r2SCAN predicts that GaP (F-43m) with Be on 1.56% of the Ga sites (3.9×10²⁰ cm⁻³) (periodic array of neutral dopants, at the undoped r2SCAN lattice, no spin-orbit coupling) (remark: not checked against measurements) has an E_VBM − E_F (pristine host, rigid bands, equal hole concentration) of 0.137 eV and a N(E_F) of the undoped host with rigid bands at the same hole concentration of 4.3e+21 per eV per cm³.